Calculated properties

Compound, System, Theory, Remark, Electron energy at the peak of the ionization cross section [eV]
gaseous Sn(OtBu)2, name: bis(tert-butoxo)tin, binary-encounter-Bethe (BEB) theory on G0W0 levels//ωB97X-D3(BJ), not checked against measurements, 74